Crystal, Symmetry, Method, E_f [eV atom⁻¹]
hexagonal Al3AsSb2, P63mc, PET-OMat-S (machine-learned potential), -0.22